Calculated properties

Task: estimate the SevenNet-l3i5 (machine-learned potential) result for CaZrPd2 (space group P4/mmm).
Answer: lowest q = 0 optical phonon frequency ν_opt (minus sign if imaginary) 67.73 cm⁻¹

Task: estimate the DFT-HSE06 result for Sr2RuGa (space group R3m) (+0.75% biaxial strain in the (0001) plane).
Answer: lowest q = 0 optical phonon frequency ν_opt (minus sign if imaginary) 70.95 cm⁻¹

Q: What does DFT-HSE06 give for PbRuTeO6 (space group P312, trigonal) (+2% biaxial strain in (0001), no Poisson relaxation)?
A: The lowest q = 0 optical phonon frequency ν_opt (minus sign if imaginary) is 54.59 cm⁻¹.

Task: estimate the DFT-r2SCAN result for MgPd3Co2 (space group P-3m1).
Answer: lowest q = 0 optical phonon frequency ν_opt (minus sign if imaginary) 74.25 cm⁻¹